Simulation summary

Task: estimate the r2SCAN result for an aluminum-on-lead substitution (next to 1 Se and 5 Te) in ordered PbSe0.25Te0.75 (space group #2) (1 in 16).
Answer: energy of substitution 1.02 eV

Task: estimate the PET-OMAD-S (machine-learned potential) result for In substituting for Ga (site 2 of 3) in Ga7AlAs8 (space group Fmm2) (1 in 14).
Answer: energy of substitution 0.34 eV

Task: estimate the r2SCAN result for Y substituting for V in V (space group Im-3m) (1 in 32).
Answer: energy of substitution 2.66 eV

Q: What does HSE06 give for a lutetium-on-ruthenium substitution in orthorhombic ruthenium diboride (1 in 8)?
A: The energy of substitution is 2.79 eV.